Formula, Space group, Functional, Plasma energy [eV], "v_F,rms [×10⁵ m/s]", ρλ [×10⁻¹⁶ Ω m²], Minimum unscreened plasma frequency [eV], Largest principal plasma frequency [eV], Product of resistivity and electron mean free path along the most favourable axis [×10⁻¹⁶ Ω m²]
Y2Pd3AgSi4, P-4m2, DFT-r2SCAN, 5.26, 7.65, 13.8, 4.26, 5.69, 11.7
orthorhombic indium selenide In₂Se, Cmcm, r2SCAN+rVV10, 3.84, 8.18, 29.2, 2.96, 4.53, 22.9
hexagonal lanthanum silicide LaSi₁₀, P6₃/mmc, DFT-r2SCAN, 5.06, 7.31, 14.9, 3.89, 6.83, 8.86
hexagonal LuCuAl intermetallic, P6̄2m, DFT-r2SCAN, 4.40, 4.93, 13.2, 4.05, 5.03, 10.3
monoclinic cesium silver mercury bromide Cs₂AgHg₂Br₈, C2/m, r2SCAN+rVV10, 1.16, 3.20, 117, 0.03, 2.01, 38.9
tetragonal Y₂CuAl intermetallic, P4/mmm, DFT-r2SCAN, 3.78, 4.22, 16.5, 3.65, 4.01, 14.2
AgAu2, Cmcm, DFT-r2SCAN, 8.12, 12.9, 10.1, 7.69, 8.37, 9.39
orthorhombic PdPtCuAl intermetallic, Pmmm, DFT-r2SCAN, 4.71, 8.52, 19.5, 4.00, 5.78, 13.5
KNa2, P63/mmc, DFT-r2SCAN, 3.95, 7.35, 23.7, 3.85, 3.99, 23.1
hexagonal Sc₃Ru₂PtGa₃ intermetallic, P6̄2m, DFT-r2SCAN, 3.60, 3.73, 16.0, 2.75, 4.88, 9.05
orthorhombic CeNiSn₃ intermetallic, Cmmm, DFT-r2SCAN, 3.06, 5.01, 29.3, 1.58, 3.61, 21.1
monoclinic Mg₂Ag₃ intermetallic, C2/m, DFT-r2SCAN, 7.79, 12.5, 10.5, 7.54, 8.23, 9.73
orthorhombic CaPdPtAl₅ intermetallic, Imm2, DFT-r2SCAN, 5.06, 8.05, 16.3, 4.76, 5.58, 13.6
monoclinic TaPd₈Au₂ intermetallic, C2/m, DFT-r2SCAN, 3.39, 4.83, 23.3, 2.77, 4.06, 17.4
trigonal SrIn₆Sn₂ intermetallic, P3̄m1, DFT-r2SCAN, 5.66, 9.91, 16.8, 2.99, 6.60, 12.8
Sc2RuGeSi, C2/m, DFT-r2SCAN, 2.02, 2.29, 30.2, 1.61, 2.38, 21.2
orthorhombic manganese rhodium germanide MnRhGe, Pnma, DFT-r2SCAN, 3.08, 4.60, 25.9, 3.06, 3.09, 25.0
tetragonal MoCo₂Zn intermetallic, P4/mmm, DFT-r2SCAN, 4.99, 5.10, 10.4, 3.69, 5.53, 8.35
Mg2Si, Pnma, DFT-r2SCAN, 2.19, 5.48, 61.3, 1.85, 2.45, 51.9
monoclinic Y₆As₂PS₃, C2/m, DFT-r2SCAN, 4.50, 7.56, 19.2, 4.22, 4.87, 16.8
NiPd5Cu2, Pbam, DFT-r2SCAN, 4.76, 4.23, 12.2, 4.41, 5.14, 10.9
Pd7AlP2Te2, I4/mmm, DFT-r2SCAN, 4.82, 7.52, 17.3, 1.97, 5.74, 12.9
tetragonal BaCaGa intermetallic, P4/nmm, DFT-r2SCAN, 1.86, 2.09, 33.1, 1.59, 1.98, 30.3
Ca6AgZn2, Immm, DFT-r2SCAN, 2.47, 3.12, 28.0, 2.17, 2.86, 23.6